Within PBEsol, In<sub>7</sub>P<sub>5</sub>As<sub>2</sub> (space group R3m) is found to have a length of lattice vector a of 4.199 Å, a c of 72.01 Å, a calculated density of 5.023 g/cm³ and a nearest-neighbor distance averaged over all atoms of 2.560 Å.
Within r²SCAN, TiZr<sub>3</sub>O<sub>8</sub> (space group Pmmm) is found to have a length of lattice vector a of 3.567 Å, a unit cell dimension b of 5.025 Å, a c of 7.079 Å, a calculated density of 5.883 g/cm³ and a nearest-neighbor distance averaged over all atoms of 2.143 Å.
InF<sub>3</sub> (space group R-3c) was studied in r²SCAN, where its length of lattice vector a equals 5.245 Å, its c equals 14.71 Å, its calculated density equals 4.885 g/cm³ and its nearest-neighbor distance averaged over all atoms equals 2.083 Å. When it is measured, a = 5.419, c = 14.43 Å (VF3 type) and the density is 4.39 g/cm³ (hexagonal, 298 K).
Within PBEsol, In3GaO6 (space group R3) (+2% biaxial strain in the (0001) plane) is found to have a length of lattice vector a of 5.500 Å, a c of 13.96 Å, a calculated density of 6.950 g/cm³, a nearest-neighbor distance averaged over all atoms of 2.069 Å, a min. O–1NN distance of 1.993 Å and a longest O–neighbour distance in the first coordination sphere of 2.295 Å.